First-principles data

Within r²SCAN, CsWAsO6 in Ima2 is found to have an electron mass (along b) of 1.1 m_e, an electron mass (along a) of 1.3 m_e and an electron mass (along c) of 2.4 m_e. Within r²SCAN, Ag5PTe2S4 in Amm2 is found to have a states at the Fermi level per eV per atom of its element (Ag 4d) of 0.020, a states at the Fermi level per eV per atom of its element (P 3p) of 0.002, a states at the Fermi level per eV per atom of its element (Te 5s) of 0.003, a states at the Fermi level per eV per atom of its element (Te 5p) of 0.17 and a states at the Fermi level per eV per atom of its element (S 3p) of 0.017.